First-principles data

## La2 Na2 O10 V3 in I4/mmm, no. 139
r²SCAN+U results
density ρ: 5.21 g/cm3
energy relative to competing phases: 18 meV/atom

## B6 Nb1 Ti2 in P6/mmm, no. 191
PBE results
density ρ: 5.32 g/cm3
energy relative to competing phases: 1 meV/atom
cohesive energy per atom: 7.08 eV/atom
D(E_F): 0.24 per eV per atom

## Cu2WS4 (copper tungsten sulfide) in P-42m, no. 111
r²SCAN+rVV10 results
density ρ: 4.85 g/cm3
energy relative to competing phases: 41 meV/atom
cohesive energy per atom: 4.65 eV/atom

## Ga1 Ir1 Mn1 in P63/mmc, no. 194
r2SCAN results
density ρ: 12.19 g/cm3
energy relative to competing phases: 23 meV/atom
cohesive energy per atom: 4.84 eV/atom
D(E_F): 0.41 per eV per atom

## CrNiP4 in P21212, no spin
r2SCAN results
density ρ: 4.81 g/cm3
cohesive energy per atom: 3.90 eV/atom
D(E_F): 0.38 per eV per atom

## Nb1 Ni2 Sn1 in Fm-3m, no. 225
PBE results
density ρ: 9.17 g/cm3
energy relative to competing phases: 60 meV/atom
cohesive energy per atom: 5.12 eV/atom
D(E_F): 0.60 per eV per atom
measured: density = 9.34 g/cm³ (AlCu2Mn type, powder, X-ray density)

## Fe1 Fr1 Mo2 O8 in Pnma, no. 62
r²SCAN+U results
density ρ: 4.92 g/cm3
energy relative to competing phases: 13 meV/atom

## F6 Mg1 Mn2 in C2/m, no. 12
PBE results
density ρ: 3.57 g/cm3
energy relative to competing phases: 11 meV/atom
cohesive energy per atom: 4.52 eV/atom